r2SCAN+SOC gives SnBS3 in P21/c a valence spin splitting of 0.00 meV, a valence spin splitting coefficient α of 0.00 eV Å, a conduction spin splitting of 0.00 meV and a conduction spin splitting coefficient α of 0.00 eV Å.